the reaction CHCHCCCHCHCCH* → CHCCHCHCC* + C2H2* on Rh(100) by harmonic transition-state theory on r²SCAN+rVV10//rev-vdW-DF2 (remark: the same calculation in rev-vdW-DF2 missed its lab check on barriers) → log10 of the forward rate constant in s⁻¹ (200 °C) 2.9, log10 of the forward rate constant in s⁻¹ (300 °C) 4.8, log10 of the forward rate constant in s⁻¹ (400 °C) 6.1, log10 of the backward rate constant in s⁻¹ (300 °C, per site at unit coverages) -1.7
Ir(CH2CHCH2)(CO)3* → Ir(CH2CHCH)(CO)3* + H* on Ir(111) precovered with 3.1 CH2CHCH2/nm², slab cell with a surface area of 1.61 nm² by harmonic transition-state theory on RPBE//rev-vdW-DF2 (remark: a bond is so stretched that an adsorbate may be little more than its pieces; a ligand is bound by another atom than usual; the barrier may be far too high, as the path may not begin at the reactant's lowest pose; may be too fast, as any rise to the separated fragments isn't counted; the reactant is unbound in this method, so this means little) → log10 of the forward rate constant in s⁻¹ (200 °C) 4.6, log10 of the forward rate constant in s⁻¹ (300 °C) 6.2, log10 of the forward rate constant in s⁻¹ (400 °C) 7.3
loss of one O atom from adsorbed MoOF4 to the Mo(110) surface, leaving MoF4* and O*, at a hydrogen precoverage of 10.7 atoms per nm², slab cell with a surface area of 1.12 nm² by harmonic transition-state theory on rev-vdW-DF2 (remark: this method missed its lab check on clean surfaces' barriers; may be too fast, as any rise to the separated fragments isn't counted) → log10 of the forward rate constant in s⁻¹ (200 °C) 10.3, log10 of the forward rate constant in s⁻¹ (300 °C) 10.8, log10 of the forward rate constant in s⁻¹ (400 °C) 11.1, log10 of the reaction probability per collision from the gas (300 °C, if the layer doesn't block it) 0.0
reaction Ru(EtCp)(dmpd)* → Ru(CH3C(CH2)CHC(CH2)CH2)(EtCp)* + H* on Ru(10-15) precovered with 1.2 dmpd per nm², 1.69 nm² cell, dmpd: 2,4-dimethylpentadienyl by harmonic transition-state theory on rev-vdW-DF2 (remark: this method missed its lab check on clean surfaces' barriers; may be too fast, as any rise to the separated fragments isn't counted) → log10 of the forward rate constant in s⁻¹ (200 °C) 7.2, log10 of the forward rate constant in s⁻¹ (300 °C) 8.1, log10 of the forward rate constant in s⁻¹ (400 °C) 8.8